First-principles data

DD-RSH-CAM gives Al on the Zn site in Sn4Zn3BaO12 (Im-3) a (+1/0) defect level above the top of the valence band of 4.11 eV and a (+1/0) defect level below the bottom of the conduction band of 0.00 eV.
r²SCAN with HSE06 band edges predicts that O on the S site in arsenopyrite (FeAsS) (growth conditions giving the lowest defect formation energy) has a defect formation energy at mid-gap of 2.05 eV.